r²SCAN+rVV10 gives PdPtSn2S6 (space group No. 8) a conduction-band effective mass of 0.46 m_e.

r²SCAN+D3(BJ) gives C6H6IP (space group No. 11) a conduction-band effective mass of 1.30 m_e.

LDA gives monoclinic carbon tetrabromide (space group No. 15) (at 6 GPa) a conduction-band effective mass of 1.55 m_e.

PBEsol gives NaSr2Fe2N3 (space group C2/c) (-4.5% uniaxial strain along [100], other dimensions held) (remark: doubtful: the gap is so narrow that the bands may be inverted) a conduction-band effective mass of 2.49 m_e.

PBEsol predicts that Mg7Se5Te2 (space group R3m) (+2% uniaxial strain along [11-20], other dimensions held) has a conduction-band effective mass of 0.18 m_e.

PBEsol gives Zn3InBiSe6 (space group No. 146) a conduction-band effective mass of 0.20 m_e.

r²SCAN+D3(BJ) predicts that C10H10O2S2 (space group No. 15) (+1.5% equibiaxial strain in (010)) has a conduction-band effective mass of 2.40 m_e.

PBEsol predicts that chalcopyrite silver aluminium sulfide (space group No. 122) (sheared by +4.5% between the [110] and [001] axes) has a conduction-band effective mass of 0.21 m_e.